Σ13 (431)[-111] symmetric tilt grain boundary in fluorite NiSi2 | RPBE (remark: not checked against measurements) | excess energy of the grain boundary per unit area: 0.850 J/m^2
the (43-71) twin boundary in hcp Ru | GGA-PBEsol (remark: the same calculation in r2SCAN missed its lab check) | excess energy of the grain boundary per unit area: 1.918 J/m^2
Σ7 (321)[-111] symmetric tilt grain boundary in rock-salt ZrN | r²SCAN (remark: not checked against measurements) | excess energy of the grain boundary per unit area: 2.293 J/m^2 | interface excess volume per area: 0.49 Å
asymmetric 50.1° grain boundary (2 -3 0)/(-2 8 -7) (Σ39) in CsCl-type RhAl | r²SCAN (remark: not checked against measurements) | excess energy of the grain boundary per unit area: 1.74 J/m^2
asymmetric 48.9° grain boundary (1 -4 0)/(-10 -2 7) (Σ51) in bcc Ta | r²SCAN (remark: not checked against measurements; a lower structure may exist; may depend on the cell's size) | excess energy of the grain boundary per unit area: 1.44 J/m^2
asymmetric 61.9° grain boundary (1 -5 5)/(-7 -1 1) (Σ17) in fcc Al | GGA-PBEsol (remark: not checked against measurements; sensitive to the k-points) | excess energy of the grain boundary per unit area: 0.39 J/m^2
(212) twin boundary of C11b-structured WSi2 | r²SCAN (remark: not checked against measurements) | excess energy of the grain boundary per unit area: 2.106 J/m^2 | interface excess volume per area: 0.26 Å
(213) twin boundary of C11b-structured MoSi2 | r²SCAN (remark: not checked against measurements) | excess energy of the grain boundary per unit area: 1.096 J/m^2 | interface excess volume per area: 0.08 Å